DFT-PBEsol predicts that a 3-atom Mg cluster on bare distorted cubic TaN(100) (lowest-energy structure lying parallel to the surface) (remark: a soft, vacancy-free slab, unlike the real crystal) has a shortest Mg-Mg distance within the cluster of 3.08 Å, a shortest distance to a surface N atom of 2.15 Å, a net Hirshfeld spin moment on the cluster of 0.0 μB and an adhesion energy against the free cluster frozen in this shape (positive if bound) of 4.56 eV.